Computed values

bare, unpassivated (10-10) AlN, surface N atom (bonded to 4 Al; 0.1 Å below the adsorbate-free surface's top heavy atom; one of 2 alike) beside reacted hexafluorobutadiene (split into 3 × F (on Al) and C4F3 (on Al and N)), surface coverage 1.08 nm⁻² by HSE06 ΔSCF on r2SCAN+rVV10 geometries (remark: its lab check passed, but had no case like this; other products may be lower) → binding energy E$_b$ of the nitrogen 1s level with respect to the vacuum level of the surface without adsorbates (calibrated to one measured line) 400.76 eV, N 1s binding energy shift relative to the substrate peak -0.37 eV
substitutional Cl at the O site in a-InGaZnO with In:Ga:Zn = 1:1:2, nearest neighbors of the original O atom: Zn (1.98 Å), In (2.11 Å), Zn (2.13 Å), In (2.21 Å), E$_F$ = E$_C$, vs. ½Cl$_2$ and ½O$_2$ by HISS (remark: a learned potential made the glass; not checked against measurements; one site in one model; includes a lasting rearrangement of the glass) → E$_{form}$, charge state +1 2.31 eV